compound & space group & case & method & result \\
\hline
Sc6C3S2 & No. 12 & - & DFT-r2SCAN & stiffness coefficient c11 230 GPa; stiffness coefficient c12 60.9 GPa; stiffness coefficient c13 52.5 GPa; stiffness coefficient c22 235 GPa; stiffness coefficient c23 53.6 GPa; stiffness coefficient c33 194 GPa \\
In3AuLa4 & No. 123 & - & DFT-r2SCAN & shortest La–Au distance 3.26 Å; shortest La–In distance 3.44 Å \\
Au3LaBa & No. 63 & - & DFT-r2SCAN & average Ba Bader charge 1.35 e; average La Bader charge 1.57 e; average Au Bader charge -0.97 e \\
Ag2K2GeSe4 & No. 70 & - & r2SCAN+rVV10 shifted to the HSE06 gap & long-wavelength index of refraction 2.43; ε_inf 5.91; refractive index at a wavelength of 589 nm 2.69; optical anisotropy Δn in the long-wavelength limit 0.074; optical birefringence at 589 nm 0.236; direct absorption edge (α = 1 μm⁻¹) 2.30 eV \\
TbTiGe & P4/nmm & - & DFT-r2SCAN & Tb site magnetic moment without 4f moments -0.17 Bohr magnetons; Ti site magnetic moment without 4f moments 0.74 Bohr magnetons \\
ScRuAuZn & Pmmm & - & DFT-r2SCAN & formation energy per atom -0.51 eV/atom \\
Sn3Pt2Ba3 & No. 63 & - & DFT-r2SCAN & computed E_gap 0.00 eV \\
PdCa2P2 & No. 12 & - & DFT-r2SCAN & imaginary part of the dielectric constant due to interband transitions at 0.5 eV 2.4; imaginary part of the dielectric constant due to interband transitions at 0.75 eV 1.6; imaginary part of the dielectric constant due to interband transitions at 1 eV 4.9; imaginary part of the dielectric constant due to interband transitions at 1.25 eV 7.9; imaginary part of the dielectric constant due to interband transitions at 1.5 eV 8.5; imaginary part of the dielectric constant due to interband transitions at 2 eV 8.6 \\
NaLaSe2O8 & No. 2 & - & DFT-r2SCAN & average Na Bader charge 0.92 e; average La Bader charge 2.33 e; average Se Bader charge 2.98 e; average O Bader charge -1.15 e \\
Rh5Mn3B2 & No. 127 & - & DFT-r2SCAN & manganese 3d occupation number per atom 5.4; manganese 3d band centre (filled states only, Fermi level at zero) -2.87 eV; rhodium 4d occupation number per atom 8.3; rhodium 4d band centre (filled states only, Fermi level at zero) -2.88 eV; boron 2p occupation number per atom 2.4; boron 2p band centre (filled states only, Fermi level at zero) -4.75 eV \\
V2Ni8Ge & C2/m & - & DFT-r2SCAN & imaginary part of the dielectric constant due to interband transitions at 0.5 eV 103; imaginary part of the dielectric constant due to interband transitions at 0.75 eV 69; imaginary part of the dielectric constant due to interband transitions at 1 eV 51; imaginary part of the dielectric constant due to interband transitions at 1.25 eV 46; imaginary part of the dielectric constant due to interband transitions at 1.5 eV 40; imaginary part of the dielectric constant due to interband transitions at 2 eV 33 \\
Ir5Sr2Si4 & No. 69 & 193Ir Mössbauer spectroscopy & DFT-r2SCAN & site-averaged isomer shift δIS (rel. to Ir metal) 0.05 mm/s \\
AuCu3Sc4 & No. 47 & - & DFT-r2SCAN & free-carrier plasma energy without interband screening 4.95 eV; minimum unscreened plasma energy over polarizations 4.74 eV; lowest plasmon frequency 12.66 eV; Q_LSP (−ε′/ε″) at 633 nm 0.46; solar absorptivity of the opaque material 40 %; T_lum (film thickness 10 nm) 55 % \\
MnCl2·4H2O & No. 14 & - & r2SCAN+U+rVV10 & hole effective mass along the b axis 45 m_0 \\
GaPrTeO6 & No. 163 & - & DFT-r2SCAN & mean atomic volume 13.2 Å³/atom \\
Ga2Ag5Ca & No. 71 & - & DFT-r2SCAN & average Ca Bader charge 1.42 e; average Ag Bader charge -0.28 e; average Ga Bader charge -0.01 e \\